Calculated properties

Formula & Symmetry & System & Functional & Result \\
\hline
AuHoNi$_4$ & F-43m & substitutional Lu on the Ho site, 1 in 4 & PBEsol & DOS near E$_F$ (about ±0.4 eV) 1.639 states/eV per atom; spin polarization ratio near the Fermi energy -40.79 %; net spin magnetisation per cell 14.03 μB; maximum local spin moment 3.792 μB \\
ordered LaZr$_{0.75}$Ti$_{0.25}$Si & I-42m & - & PBEsol & DOS near E$_F$ (about ±0.4 eV) 1.171 states/eV per atom; excess enthalpy over a mechanical mixture of P4/nmm LaZrSi and P4/nmm LaTiSi 7.153 meV/atom \\
AlB2-type MgB2 & P6/mmm & Sn substituting for Mg, 1 in 24 & LDA & DOS near E$_F$ (about ±0.4 eV) 0.221 states/eV per atom \\
BIn$_4$Sb$_5$ & Cm & neutral Sb vacancy defect (next to 4 In), 30-atom cell & HSE06 & DOS near E$_F$ (about ±0.4 eV) 0.129 states/eV per atom \\